formula  symmetry  case  functional  remark  result
Si  -  Zr(i) center, net spin 3 μB at charge +1 and 2 μB at charge 0  HSE06  the spin is unsure; such values missed their lab check  energy released on relaxing charge state +1 from the equilibrium geometry of charge state 0 to its own 0.06 eV; SHR in charge state +1, from the geometry of charge state 0 2.2; effective phonon frequency ħΩ for charge state +1 in the +1/0 configuration coordinate diagram 28 meV; energy released on relaxing charge state 0 from the equilibrium geometry of charge state +1 to its own 0.06 eV; SHR in charge state 0, from the geometry of charge state +1 2.0; effective phonon frequency ħΩ for charge state 0 in the +1/0 configuration coordinate diagram 28 meV
HfZrO4  Pc  vacancy of O, on the O site with 2 Hf + 1 Zr neighbours at a mean 2.11 Å, net spin 0 μB at charge +2 and 1 μB at charge +1  r2SCAN  such values missed their lab check  energy released on relaxing charge state +2 from the equilibrium geometry of charge state +1 to its own 1.11 eV; SHR in charge state +2, from the geometry of charge state +1 37; effective phonon frequency ħΩ for charge state +2 in the +2/+1 configuration coordinate diagram 25 meV; energy released on relaxing charge state +1 from the equilibrium geometry of charge state +2 to its own 1.08 eV; SHR in charge state +1, from the geometry of charge state +2 35; effective phonon frequency ħΩ for charge state +1 in the +2/+1 configuration coordinate diagram 25 meV